At the GGA-PBEsol level, ZrTaC2 in R-3m (-1% uniaxial strain along [0001]) shows a theoretical VBM–CBM gap of 0.00 eV.